## Cd14SnTe16 (P-42m, No. 111)
r2SCAN+rVV10 results
magnetic moment: 0.0 μB per atom

## TiVGaC (Pnma, No. 62)
r2SCAN results
magnetic moment: 0.0 μB per atom

## Mn2Ga2C (P63/mmc, No. 194)
r2SCAN results
remark: the magnetic order is undecided
magnetic moment: 0.9 μB per atom

## BaPtO3 (Pnma, No. 62)
r2SCAN results
magnetic moment: 0.0 μB per atom

## CoTi2S4 (P-3m1, No. 164)
r2SCAN results
magnetic moment: 0.1 μB per atom

## Pt14IrMoS16 (Cm, No. 8)
r2SCAN results
magnetic moment: 0.0 μB per atom

## Ta2NiS6 (Cc)
r2SCAN+rVV10 results
magnetic moment: 0.0 μB per atom

## Y4CuZn3 (Im-3m)
r2SCAN results
magnetic moment: 0.0 μB per atom

## NaRhSn (P4/nmm, No. 129)
r2SCAN results
magnetic moment: 0.0 μB per atom

## KTi2Si4O12 (C2/m, No. 12)
r2SCAN results
remark: the magnetic order is undecided
magnetic moment: 0.0 μB per atom

## Sc7In3S12 (P-1, No. 2)
r2SCAN+rVV10 results
magnetic moment: 0.0 μB per atom

## SnTaO4 (C2/c)
r2SCAN results
magnetic moment: 0.0 μB per atom